Nd4Cu2O7 (space group #12), holes
functional: HSE06
highest power factor normalised by the relaxation time at room temperature: 11 ×10¹⁰ W/(m K² s)
highest power factor normalised by the relaxation time at 600 K: 15 ×10¹⁰ W/(m K² s)
highest power factor normalised by the relaxation time at 900 K: 18 ×10¹⁰ W/(m K² s)

CuCo4AlSe8 (space group #216)
functional: r2SCAN
polaronic hole mass: 3.5 m_e

Os (0001)/BaO-terminated BaTiO3 (001)
functional: r²SCAN+rVV10
metal–substrate distance: 3.51 Å

Sn2SeS (space group R-3m), 119Sn Mössbauer spectrum
functional: r²SCAN+rVV10
electric field gradient Vzz at Sn: -0.082 ×10²¹ V/m²

Ca3P2 (space group C2/m)
functional: r²SCAN with spin–orbit coupling
intrinsic electrical conductivity divided by the relaxation time at 900 K: 4.5e-05 ×10¹⁸ per Ω m s

Sr3Fe(CN)3 (space group P-3)
functional: r2SCAN
electric field gradient Vzz at Sr: 7.25 ×10²¹ V/m²
strontium electric field gradient (EFG) asymmetry parameter: 0.49
modulus of the strontium nuclear quadrupole coupling e²Qq/h: 53.5 MHz
Sr NQR frequency ν_NQR (highest line): 8.74 MHz
electric field gradient Vzz at Fe: 12.9 ×10²¹ V/m²
iron electric field gradient (EFG) asymmetry parameter: 0.00

LiEuH3 (space group #221)
functional: r²SCAN+U
Curie point Tc: 53 K
mean-field ordering temperature: 71 K
Weiss temperature: 71 K
magnon energy bandwidth: 8.2 meV
spin-wave stiffness: 13 meV Å²
exchange stiffness: 0.72 pJ/m
observed: Curie temperature 38 K

BaCl4 (space group P-1)
functional: r²SCAN+rVV10 shifted to the HSE06 gap
computed excess of the optical onset over the energy gap: 0.15 eV